crystal & space group & functional & remark & E_f [eV/atom] & lab value \\
\hline
Sr₆TeSe₂I₆ & C2/m, #12 & rev-vdW-DF2 & - & -2.01 & - \\
PtNb₂S₄Se₂ & C2/m, #12 & SevenNet-l3i5 (machine-learned potential) & doubtful: it includes the strain energy of another functional's geometry & -0.77 & - \\
Sc₈SnSiGe₂S₄ & C2/m, #12 & DFT-PBEsol & - & -1.34 & - \\
LaCrAs₂ & R3̄m, #166 & MACE-MPA-0 (machine-learned potential) & - & -0.78 & - \\
Ba₃In₂O₄S₂ & I4/mmm, #139 & DFT-HSE06 & - & -2.00 & - \\
ZnWO₄ (zinc tungstate) & P2₁/c, #14 & DFT-HSE06 & - & -1.85 & ZnWO4 (monoclinic, P2/c): formation enthalpy -1273.8 kJ/mol (298 K) \\
Fr₂ZnCdSbAs & Cm, #8 & OFR2 & doubtful: it includes the strain energy of another functional's geometry & -0.39 & - \\
LaNiGa & P63/mmc & PET-OMat-S (machine-learned potential) & doubtful: it relaxed to a cell whose proportions differ from the given one's by over 8% & -0.54 & - \\